Q: What does AM05 give for Cu substituting for Au in Hf5Co2Au (space group I4/mcm) (1 in 4) (remark: doubtful: it includes the strain energy of another functional's geometry)?
A: The energy of substitution is 1.10 eV.